C9H11Cu2N15 in P-1, No. 2
functional: r2SCAN+rVV10
ΔH_f: 0.13 eV/atom

Al1 Cr1 F6 Na1 in Imma, No. 74
functional: r2SCAN+U
ΔH_f: -3.23 eV/atom

C14H18N3OP in Cmc21, No. 36
functional: r2SCAN+rVV10
ΔH_f: -0.17 eV/atom

Fe1 La4 Ni3 O12 in P-1, No. 2
functional: r2SCAN+U
ΔH_f: -2.57 eV/atom

Eu1 Pd1 in Cmcm, No. 63
functional: r2SCAN
ΔH_f: -0.71 eV/atom

K2 Sc2 Te6 U1 in C2/m, No. 12
functional: r2SCAN+rVV10
ΔH_f: -1.34 eV/atom

C15H12BF4N3O in P-1, No. 2
functional: r2SCAN+rVV10
ΔH_f: -0.50 eV/atom

Br6 K3 Sb1 in P21/c, No. 14
functional: r2SCAN+rVV10
ΔH_f: -1.47 eV/atom

Rb2Np2O7 in Imma
functional: r2SCAN
ΔH_f: -2.88 eV/atom
measured: Rb2Np2O7 (phase not stated): formation enthalpy -2914 kJ/mol, or -2.7456 eV/atom (298.15 K)

C17H12Cl5N4Re in P-1
functional: r2SCAN+rVV10
ΔH_f: -0.10 eV/atom

Nd1 O1 Sb1 Se2 in P4/nmm, No. 129
functional: r2SCAN+rVV10
ΔH_f: -1.82 eV/atom

Ca7 Mn7 O23 Sr1 Ti1 in P1, No. 1
functional: r2SCAN+U
ΔH_f: -2.65 eV/atom